At the r2SCAN+rVV10 level, Zn6NiIrBa2(11-20) (R-3m, rhombohedral) (9.9 Å film) (remark: doubtful: it includes the strain energy of another functional's geometry) shows an E_surf of 1.15 J/m².